Computed values

r²SCAN ΔSCF on r²SCAN+rVV10 geometries predicts that a surface Al atom (bonded to 3 O, and to O of the adsorbate; 0.1 Å above the adsorbate-free surface's top heavy atom; one of 3 alike) beside intact adsorbed W(CO)6 on bare α-Al2O3(0001) (coverage 0.73 per nm²) (remark: its lab check passed, but had no case like this) has a core-level Al 2p3/2 binding-energy shift (relative to the substrate's own line) of 0.24 eV, an initial-state part of the Al 2p3/2 shift (relative to the substrate's own line) of -0.09 eV and a final-state (screening) part of the Al 2p3/2 shift (relative to the substrate's own line) of 0.33 eV.
r²SCAN ΔSCF on r²SCAN+rVV10 geometries predicts that an Al atom (bonded to 3 N, and to 2 Ru and Al of the surface) of intact adsorbed Al(NMe2)3 on bare RuAl (110) substrate (adsorption density 1.00 nm⁻²) (remark: not checked against measurements) has a core-level Al 2p3/2 binding-energy shift (relative to Al bonded to 3 N in gaseous Al(NMe2)3, after adding the adsorbate-free surface's work function) of -0.62 eV, an initial-state part of the Al 2p3/2 shift (relative to Al bonded to 3 N in gaseous Al(NMe2)3, after adding the adsorbate-free surface's work function) of 1.77 eV and a final-state (screening) part of the Al 2p3/2 shift (relative to Al bonded to 3 N in gaseous Al(NMe2)3, after adding the adsorbate-free surface's work function) of -2.39 eV.
r²SCAN ΔSCF on r²SCAN+rVV10 geometries predicts that a surface Al atom (bonded to 3 N, and to O of the adsorbate; level with the adsorbate-free surface's top heavy atom; Al-N 1.84 to 1.89 Å, Al-adsorbate O 1.83 Å) beside reacted acetic acid (split into C2H3O2 (on Al) and H (on N)) on bare AlN(10-10) (coverage 1.08 per nm²) (remark: its lab check passed, but had no case like this; other products may be lower) has a core-level Al 2p3/2 binding-energy shift (relative to the substrate's own line) of 1.07 eV, an initial-state part of the Al 2p3/2 shift (relative to the substrate's own line) of 0.74 eV and a final-state (screening) part of the Al 2p3/2 shift (relative to the substrate's own line) of 0.33 eV.
RPBE ΔSCF on r²SCAN+rVV10 geometries gives a surface Al atom (bonded to 6 Ni and 3 Al, and to N of the adsorbate; 0.2 Å above the adsorbate-free surface's top heavy atom) beside intact adsorbed SiH3(NMe2) on bare NiAl (110) substrate (adsorption density 1.08 nm⁻²) (remark: its lab check passed, but had no case like this) a core-level Al 2p3/2 binding-energy shift (relative to the substrate's own line) of 0.41 eV.